Simulation summary

When trigonal TiMoC (P3m1) is calculated with WC, the calculated energy gap is 0.00 eV. We ran PBE on rhombohedral Ga$_5$AlN$_6$ (R3) (uniaxial [0001] strain of -1.6%) and found that its electron band mass is 0.19 m₀. We ran HSE06 on tetragonal Hf$_3$TiO$_8$ (I-42m) and found that its calculated energy gap is 5.04 eV. We ran PET-MAD-S 1.6 (machine-learned potential) on tetragonal Rb$_2$Mg$_2$SbBi (P4mm) (uniaxial [001] strain of +2%) and found that its mean atomic volume is 35.1 Å3/atom. We ran PBEsol on tetragonal YAlN$_2$ (P4/mmm) (remark: without LO-TO splitting) and found that its maximum zone-center phonon frequency (no LO-TO splitting) is 610 cm-1. We ran PBE+U on orthorhombic AgMnZrO$_4$ (Imma) and found that its unit-cell parameter a is 5.997 Å, its cell length b is 6.519 Å and its cell length c is 9.664 Å. We ran r2SCAN+SOC on BaCaW2O8 (I-4) (at 15 GPa) and found that its mean atomic volume is 12.9 Å3/atom. When monoclinic TiPtS$_2$Se$_2$ (C2/m) is calculated with r2SCAN+rVV10 (remark: doubtful), the density of states within about 0.2 eV of the Fermi energy is 0.084 states/eV per atom. When La2Au4GaSb (R-3m) is calculated with PW91 (remark: doubtful: it includes the strain energy of another functional's geometry), the E$_{form}$ is -0.64 eV/atom. When orthorhombic Y$_2$MnO$_4$ (Cmce) is calculated with PBE+U, the net spin moment is 0.00 μB per atom. We ran LDA on monoclinic Sc$_3$YB$_2$N$_6$ (Cm) (remark: doubtful: it includes the strain energy of another functional's geometry) and found that its E$_{form}$ is -1.49 eV/atom. When In4Ga4P5As3 (Cm) (Cm order with 58% unlike pairs) is calculated with r2SCAN, the calculated energy gap is 0.68 eV. When rhombohedral Rb$_2$SeCl$_3$I$_3$ (R3m) (4 GPa) is calculated with PBEsol (remark: doubtful), the electron band mass is 0.25 m₀. When trigonal zinc germanium nitride (P3m1) is calculated with SevenNet-l3i5 (machine-learned potential), the lowest ω$_{opt}$(Γ) (< 0 if imaginary) is 116.8 cm-1. We ran PBEsol on orthorhombic W$_2$MoSi$_6$ (C222) (uniaxial [001] strain of -0.5%) and found that its unit-cell parameter a is 4.586 Å, its cell length b is 7.952 Å, its cell length c is 6.564 Å, its mass per unit volume is 8.771 g cm⁻³, its mean NN distance is 2.549 Å and its d$_{min}$(Si–first shell) is 2.542 Å. We ran PBEsol on rutile germanium oxide and found that its electron band mass is 0.23 m₀.